Simulation summary

At the DFT (PBEsol) level, the (11-20) facet of ordered In0.2Ga0.8Sb (R3m) (4.5 Å film) shows an ionization potential (IP) of 4.79 eV.
At the DFT (PBE) level, lead at the bismuth position in Li2MgBi (P4/mmm) (1 in 8) shows a ΔE_sub of 0.68 eV.